Simulation summary

| Formula | System | Method | Remark | Shortest bond length between an C atom of the adsorbate and an Zn atom of the surface [Å] | Shortest bond length between an C atom of the adsorbate and an O atom of the surface [Å] | Maximum change in C–F bond length upon adsorption [Å] |
|---|---|---|---|---|---|---|
| CF2/wurtzite ZnO(10-10) adsorption system, fluorinated surface with 11.9 fluorine atoms/nm² | non-dissociative adsorption, θ = 0.75 nm⁻² | r²SCAN+rVV10 | the surface is metastable, as it has a lower form; at best metastable, as a reacted form is lower in r2SCAN+rVV10; a bond of the surface opens | 2.00 | 1.38 | 0.118 |